RPBE//rev-vdW-DF2 predicts that conversion of surface-bound cyclo[C(CHCH)CCHCHCHCH] to cyclo[C(CCH)CCHCHCHCH] by O adatoms, with OH* as co-product, on Ru(10-15) has an E$_{TS}$ − E$_{IS}$, with the reactants adsorbed separately as the initial state of 1.48 eV.